We ran MACE-MPA-0 (machine-learned potential) on cubic FeEu2H6 [Fm-3m] (under biaxial strain of +1% in the (001) plane) and found that its lowest zone-center optical phonon frequency (negative if imaginary) is 111.8 1/cm.
We ran HISS on Ti4IrAg [P4/mmm] and found that its lowest zone-center optical phonon frequency (negative if imaginary) is 88.67 1/cm.
We ran DFT-HSE06 on tetragonal Cu2Ta3 [I4/mmm] and found that its lowest zone-center optical phonon frequency (negative if imaginary) is 97.90 1/cm.
When CuSc2AsS2 [I-4m2] is calculated with DFT-PBEsol, the lowest zone-center optical phonon frequency (negative if imaginary) is 23.40 1/cm.